Computed values

CaBa3O4 (space group Pm-3m, #221) / DFT-PBEsol (remark: doubtful: the cell and its end members may not have kept one structure) / energy of mixing from BaO and CaO in the Fm-3m structure 121.0 meV/atom
Ca3BaO4 (space group Pm-3m, #221) / r2SCAN+rVV10 (remark: doubtful: it includes the strain energy of another functional's geometry) / energy of mixing from BaO and CaO in the Fm-3m structure 181.2 meV/atom